Calculated properties

Formula & Space group & Method & Result \\
\hline
Ac2 Ni1 O6 Rh1 & No. 14 & r2SCAN+U & b-axis hole effective mass 7.9 m0; mh* along [10−1] 8.3 m0; m* of holes at 21° from the normal to (100) 14 m0 \\
C4H14Cl2N2 & No. 14 & r2SCAN+rVV10 & mh at 15° to [001] 1.0 m0; m* of holes at 15° from the normal to (100) 4.6 m0; b-axis hole effective mass 4.9 m0 \\
Co1 O5 P1 Zn1 & No. 2 & r2SCAN+U & mh at 12° to [001] 2.7 m0; m* of holes at 28° from the normal to (100) 5.0 m0; m*h (15° off [1−10]) 7.3 m0 \\
PbCd2CoF8 & P2/m & r2SCAN+U & b-axis hole effective mass 2.5 m0; m*h (14° off [101]) 4.0 m0; m* of holes at 20° from the normal to (100) 4.4 m0 \\
C10H8Dy2N4O14S & No. 15 & r2SCAN+rVV10 & hole eff. mass (c direction) 2.1 m0; b-axis hole effective mass 3.9 m0; effective hole mass mh along the reciprocal axis a* 26 m0 \\
C12H14O4Zn & No. 9 & r2SCAN+rVV10 & m*h (7° off [101]) 1.9 m0; b-axis hole effective mass 5.0 m0 \\
Cl6 Ga1 Sb1 & No. 14 & r2SCAN+rVV10 & mh* along [101] 2.8 m0; b-axis hole effective mass 4.3 m0; m*h (15° off [10−1]) 10 m0 \\
O3 Ti2 & No. 12 & r2SCAN+U & b-axis hole effective mass 2.2 m0; hole eff. mass (c direction) 3.7 m0; effective hole mass mh along the reciprocal axis a* 40 m0 \\
Ca1 Ir1 O6 Ti1 & No. 163 & r2SCAN meta-GGA & effective mass of holes in the a–b plane 7.1 m0; hole eff. mass (c direction) 10 m0 \\
TlErS2 & R-3m & r2SCAN+rVV10 & effective mass of holes in the a–b plane 0.64 m0; hole eff. mass (c direction) 0.19 m0 \\
O4 Rb2 Te1 & No. 12 & r2SCAN meta-GGA & effective mass of holes at 6° to the a-axis 5.5 m0; m* of holes at 6° from the normal to (001) 11 m0; b-axis hole effective mass 16 m0 \\
K2OsBr2Cl4 & C2/m & r2SCAN+rVV10 & b-axis hole effective mass 2.0 m0; m* of holes at 19° from the normal to (001) 3.0 m0; effective mass of holes at 19° to the a-axis 9.6 m0 \\
Be2 H8 Li1 Np1 & No. 164 & r2SCAN meta-GGA & effective mass of holes in the a–b plane 26 m0 \\
C12H10Cl2CuN2O5 & No. 2 & r2SCAN+rVV10 & effective hole mass along a direction 14 degrees from the crystallographic b axis 44 m0 \\
Cu3B6O12·H2O & Fdd2 & r2SCAN meta-GGA & hole eff. mass (c direction) 4.7 m0; hole mass along the a-axis 12 m0; b-axis hole effective mass 16 m0 \\
Ag1 O1 S1 Sb1 & No. 4 & r2SCAN meta-GGA & hole mass along the a-axis 0.41 m0; b-axis hole effective mass 0.45 m0 \\
Br1 Gd1 H2 O2 & No. 11 & r2SCAN+rVV10 & hole mass along the a-axis 0.62 m0; b-axis hole effective mass 2.4 m0; hole effective mass mh* normal to the (001) plane 12 m0 \\
Rb3NaMg2Br8 & P-3m1 & r2SCAN+rVV10 & effective mass of holes in the a–b plane 2.9 m0; hole eff. mass (c direction) 36 m0 \\
Ca3 P2 Pt1 & No. 62 & r2SCAN meta-GGA & b-axis hole effective mass 0.18 m0; hole mass along the a-axis 2.3 m0; hole eff. mass (c direction) 13 m0 \\
CsBiHg2S4 & I222 & r2SCAN+rVV10 & hole mass along the a-axis 2.4 m0; hole eff. mass (c direction) 3.7 m0; b-axis hole effective mass 4.8 m0 \\
C19H16N2O2S & P-1 & r2SCAN+rVV10 & m* of holes at 22° from the normal to (100) 2.6 m0; effective hole mass along a direction 11 degrees from the crystallographic b axis 6.9 m0; m* of holes at 4° from the normal to (001) 43 m0 \\
Cu2PdF8 & P21/c & r2SCAN meta-GGA & m*h (2° off [101]) 39 m0; b-axis hole effective mass 44 m0 \\
O12 P3 Sb1 Ti1 Zn1 & No. 161 & r2SCAN meta-GGA & effective mass of holes in the a–b plane 3.0 m0; hole eff. mass (c direction) 5.2 m0 \\
C10H6N2O4Se2 & P21/c & r2SCAN+rVV10 & b-axis hole effective mass 3.8 m0; effective mass of holes at 14° to the a-axis 40 m0 \\
K2HBr & Pnma & r2SCAN+rVV10 & b-axis hole effective mass 3.1 m0; hole mass along the a-axis 3.1 m0; hole eff. mass (c direction) 4.7 m0 \\
C12H9F6N4P & No. 4 & r2SCAN+rVV10 & b-axis hole effective mass 9.3 m0; effective mass of holes at 3° to the a-axis 50 m0 \\
O6 Pb1 Ti2 Zn1 & No. 15 & r2SCAN meta-GGA & m* of holes at 10° from the normal to (001) 4.9 m0; b-axis hole effective mass 7.3 m0; effective mass of holes at 10° to the a-axis 9.5 m0 \\
C14H10O10 & P-1 & r2SCAN+rVV10 & m*h (31° off [101]) 2.0 m0; m*h (7° off [10−1]) 7.7 m0; hole mass 4° off the (010) normal 16 m0 \\
CsK2HgF6 & P21/c & r2SCAN meta-GGA & b-axis hole effective mass 26 m0 \\
Cd1 F1 O3 Ta1 & No. 11 & r2SCAN meta-GGA & m* of holes at 2° from the normal to (001) 6.2 m0; b-axis hole effective mass 6.6 m0; effective mass of holes at 2° to the a-axis 8.8 m0 \\
natalyite (NaVSi2O6) & - & r2SCAN+U & hole eff. mass (c direction) 7.5 m0 \\
LiNb(PO4)2 & C2/m & r2SCAN meta-GGA & b-axis hole effective mass 1.8 m0; m*h (2° off [101]) 7.8 m0; m*h (2° off [10−1]) 38 m0 \\